DFT results

We ran TASK on an In vacancy near the interface of Al2O3 on cation-terminated In0.5Ga0.5As(001) (0.3 Å into the In0.5Ga0.5As from interface 2, the lower cation-terminated (001) face of In0.5Ga0.5As against Al2O3, at a site bonded to 2 As + 3 O) (remark: one site in one model; the defect moves or rebonds away from this site; includes a wider rearrangement of the stack; not converged with the cell's size; the same calculation in HSE06 missed its lab check) and found that its thermodynamic charge transition level ε(+1/-1) referenced to the In₀.₅Ga₀.₅As valence band maximum is 0.21 eV.